Simulation summary

We ran transition-state theory on r2SCAN+rVV10 (no better than guessing on published processes) on the initial uptake of MoCl5 after the inhibitor acetone (100 Pa; a layer with a one-molecule gap in each cell wherever it stays) on pristine Mo(110) compared to a-SiO2 with a surface OH density of 4.1 per nm² (under 10 Pa of precursor) (remark: this method missed its lab check on sticking probabilities; first steps on ideal surfaces, not a film's selectivity; one patch of a glass that a learned potential made; the slab has a lower form; this approach missed its lab check on selectivity; uptake on Mo(110) is rough; uptake on SiO2 may be too low) and found that its log10 of the uptake rate on Mo(110) over that on SiO2 (250 °C) is 1.0, its log10 of the uptake rate on Mo(110) over that on SiO2 (400 °C) is 1.8 and its log10 of the uptake rate on Mo(110) over that on SiO2 (550 °C) is 2.2.